DFT results

Crystal; Space group; Theory; Result
AgAlSiTe4; I-4; at 0 K, r²SCAN; "largest linear electro-optic coefficient at constant strain 5.93 pm/V; maximum clamped electro-optic figure of merit n³r/ε (ε along the field) 14.24 pm/V; largest n³r at constant strain 144.8 pm/V"
Zn4V2O9; P21; at 0 K, r²SCAN; "largest linear electro-optic coefficient at constant strain 2.06 pm/V; highest ratio of constant-strain n³r to relative permittivity along the field 1.30 pm/V; clamped (n³r)_max 17.8 pm/V"
AgNd3SiSe7; P63, no. 173; at 0 K, r²SCAN; "largest linear electro-optic coefficient at constant strain 0.96 pm/V; maximum clamped electro-optic figure of merit n³r/ε (ε along the field) 1.27 pm/V; largest n³r at constant strain 20.5 pm/V"
chalcopyrite ZnSiAs2; I-42d; at 0 K, r²SCAN; "largest linear electro-optic coefficient at constant strain 2.96 pm/V; highest ratio of constant-strain n³r to relative permittivity along the field 8.54 pm/V; clamped (n³r)_max 107.6 pm/V"
cubic Sn2K2O3; -; at 0 K, r²SCAN+rVV10; "largest linear electro-optic coefficient at constant strain 0.69 pm/V; largest n³r at constant strain 7.1 pm/V; maximum clamped electro-optic figure of merit n³r/ε (ε along the field) 0.82 pm/V"
Ca2MgSi2O7; P-421m; at 0 K, r²SCAN; "largest linear electro-optic coefficient at constant strain 0.06 pm/V; highest ratio of constant-strain n³r to relative permittivity along the field 0.02 pm/V; clamped (n³r)_max 0.272 pm/V"
langasite-type TaGa3Ba3Si2O14; -; at 0 K, r²SCAN; "largest linear electro-optic coefficient at constant strain 1.10 pm/V; highest ratio of constant-strain n³r to relative permittivity along the field 0.57 pm/V; clamped (n³r)_max 6.5 pm/V"
chalcopyrite GaAgTe2; -; at 0 K, r²SCAN+rVV10; "largest linear electro-optic coefficient at constant strain 8.63 pm/V; largest n³r at constant strain 270.1 pm/V; maximum clamped electro-optic figure of merit n³r/ε (ε along the field) 22.54 pm/V"
MgPbLi2O4; Pmn21, no. 31; at 0 K, r²SCAN; "largest linear electro-optic coefficient at constant strain 3.55 pm/V; highest ratio of constant-strain n³r to relative permittivity along the field 3.14 pm/V; clamped (n³r)_max 27.1 pm/V"
zinc-blende GaP; F-43m; at 0 K, r²SCAN+rVV10; "largest linear electro-optic coefficient at constant strain 1.54 pm/V; largest n³r at constant strain 44.0 pm/V; maximum clamped electro-optic figure of merit n³r/ε (ε along the field) 3.90 pm/V"
YDyO3; C2, no. 5; at 0 K, r²SCAN; "largest linear electro-optic coefficient at constant strain 0.04 pm/V; highest ratio of constant-strain n³r to relative permittivity along the field 0.02 pm/V; clamped (n³r)_max 0.3 pm/V"
chalcopyrite BeSiAs2; I-42d; at 0 K, r²SCAN; "largest linear electro-optic coefficient at constant strain 0.94 pm/V; maximum clamped electro-optic figure of merit n³r/ε (ε along the field) 2.64 pm/V; largest n³r at constant strain 28.1 pm/V"